formula & symmetry & case & functional & remark & result \\
\hline
α-cristobalite SiO2(101) with 4.9 single silanols per nm² & - & etch step (*O)2TiF2 + HCl(g) → (*O)TiClF2 + *OH (HCl breaking the Ti-O back bond; once the site has reacted with 1 HF; Ti in place of the reacting Si atom; the site also has a dative bond to *OH), 1.63 nm² cell & RPBE//r2SCAN+rVV10 & not checked against measurements; other bonds change too & reaction energy from separated reactants to product at the most favorable site found 0.13 eV \\
amorphous In2O3 & - & O atom (bonded to 4 In at 2.10 to 2.23 Å) (the higher in coupling of 2 such), defect-free, quenched sample 2 & r2SCAN with semicore states & such values missed their lab check; a learned potential made the glass & C_Q (e²qQ/h) of ¹⁷O 2.30 MHz \\
monoclinic CuAl & C2/m, monoclinic & aluminum-site vacancy, lattice parameter β = 125 deg & GGA-PBEsol & the same calculation in r2SCAN missed its lab check on diffusion in compounds; its lowest form is Cu vacancy plus Cu on Al's site & migration energy along a 1.13 eV; Qa (E_f + Em), stoichiometric crystal at 300 °C 1.92 eV; a-direction migration barrier Em (reference: lowest metastable intermediate on the path) 0.90 eV; migration energy along the b axis 0.93 eV; activation energy Q for diffusion ∥ b, defect formation energy plus migration barrier, stoichiometric compound at 300 °C 1.71 eV; migration barrier along the b axis relative to the lowest metastable state on the path 0.69 eV \\
gaseous AlOF2 & - & name: difluorooxoaluminium & binary-encounter-Bethe (BEB) theory on Hartree-Fock orbitals with an ωB97M-V threshold & not checked against measurements & ⟨σ_ion v⟩ for Maxwellian electrons at kT_e = 2 eV 1.2e-17 m³/s; ⟨σ_ion v⟩ for Maxwellian electrons at kT_e = 3 eV 2.1e-16 m³/s; ⟨σ_ion v⟩ for Maxwellian electrons at kT_e = 5 eV 2.5e-15 m³/s; ⟨σ_ion v⟩ for Maxwellian electrons at kT_e = 10 eV 2.1e-14 m³/s \\